Computed values

We ran PBEsol0 on cubic SrTiO3 (Pm-3m, no. 221) and found that its theoretical bandgap energy is 3.96 eV. Experiment gives SrTiO3 (Pm-3m) a band gap of 3.2 eV (cubic perovskite).

We ran r2SCAN meta-GGA on SnCaHf2O6 (Amm2, no. 38) and found that its electron band mass is 0.85 m0.